Computed values

formula & space group & system & method & DOS near E$_{F}$ (about ±0.2 eV) [states/eV per atom] \\
\hline
TaNbC2 & R3m & (11-20) surface, 9.3 Å film & r²SCAN+SOC & 0.301 \\